Simulation summary

* amorphous Si$_{3}$N$_{4}$ with surface densities of 4.3 NH$_{2}$ and 4.3 NH per nm², MoO2Cl2 adsorbed on a full inhibitor layer of dichlorodimethylsilane (bound by SiMe2Cl2 + H* → SiC2H6Cl* + HCl; 2.6 per nm²), less one molecule per cell,, 1.16 nm² cell: transition-state theory on rev-vdW-DF2//r2SCAN+rVV10 (remark: not checked against measurements; one patch of a glass that a learned potential made; the slab has a lower form; with estimated vibrations) Arrhenius desorption activation energy of the intact molecule at 400 °C 0.91 eV, 250 °C rate constant for desorption as the intact molecule, as log10(k/s⁻¹) 8.5, 400 °C rate constant for desorption as the intact molecule, as log10(k/s⁻¹) 10.4, 550 °C rate constant for desorption as the intact molecule, as log10(k/s⁻¹) 11.7
* amorphous Al$_{2}$O$_{3}$ surface with an OH density of 7.2 nm⁻², isopropoxodimethylaluminium adsorbed on a full inhibitor layer of bis(dimethylamino)dimethylsilane (bound by SiMe2(NMe2)2 + H* → SiC4H12N* + C2H7N; 1.8 per nm²), less one molecule per cell,, 1.11 nm² cell: transition-state theory on optB88-vdW//r2SCAN+rVV10 (remark: not checked against measurements; one patch of a glass that a learned potential made; the slab has a lower form; with estimated vibrations) Arrhenius desorption activation energy of the intact molecule at 250 °C 2.37 eV, 150 °C rate constant for desorption as the intact molecule, as log10(k/s⁻¹) -7.7, 250 °C rate constant for desorption as the intact molecule, as log10(k/s⁻¹) -2.2, 350 °C rate constant for desorption as the intact molecule, as log10(k/s⁻¹) 1.4
* amorphous SiO$_{2}$ surface with an OH density of 4.1 nm⁻², MoCl5 adsorbed on a full inhibitor layer of (tert-butyl)(dimethylamino)dimethylsilane (bound by SiMe2(tBu)(NMe2) + H* → SiC6H15* + C2H7N; 2.1 per nm²), less one molecule per cell,, 1.45 nm² cell: transition-state theory on optB88-vdW//r2SCAN+rVV10 (remark: not checked against measurements; one patch of a glass that a learned potential made; the slab has a lower form; with estimated vibrations) Arrhenius desorption activation energy of the intact molecule at 400 °C 0.93 eV, 250 °C rate constant for desorption as the intact molecule, as log10(k/s⁻¹) 8.8, 400 °C rate constant for desorption as the intact molecule, as log10(k/s⁻¹) 10.9, 550 °C rate constant for desorption as the intact molecule, as log10(k/s⁻¹) 12.1
* clean (110) surface of molybdenum, bis(tert-butylimido)bis(dimethylamido)molybdenum adsorbed on a full inhibitor layer of acetic acid (bound by AcOH → C2H3O* + O* + ½ H2; 3.9 per nm²), less one molecule per cell,, 1.54 nm² cell: transition-state theory on optB88-vdW//r2SCAN+rVV10 (remark: not checked against measurements; with estimated vibrations) Arrhenius desorption activation energy of the intact molecule at 250 °C 1.33 eV, 150 °C rate constant for desorption as the intact molecule, as log10(k/s⁻¹) 3.8, 250 °C rate constant for desorption as the intact molecule, as log10(k/s⁻¹) 6.9, 350 °C rate constant for desorption as the intact molecule, as log10(k/s⁻¹) 8.9